Calculated properties

1. hexagonal SrGaAsO (P63mc, no. 186): r2SCAN refractive index for light polarized perpendicular to the c axis 2.853, index of refraction for c-polarized light 2.183
2. MgHg2Te3 (Cmc21): r2SCAN index of refraction for a-polarized light 2.938, n_b 2.961, index of refraction for c-polarized light 2.982
3. monoclinic MgGa2Te2Se2 (C2, no. 5): r2SCAN refractive index for light polarized at θ = 14° from z and φ = 0° from x 2.585, n_b 2.632, refractive index for light polarized at θ = 76° from z and φ = 180° from x 2.643
4. triclinic Bi14MoO24 (P1, no. 1): r2SCAN refractive index for light polarized at θ = 76° from z and φ = −97° from x 2.268, refractive index for light polarized at θ = 87° from z and φ = 172° from x 2.272, refractive index for light polarized at θ = 14° from z and φ = 69° from x 2.291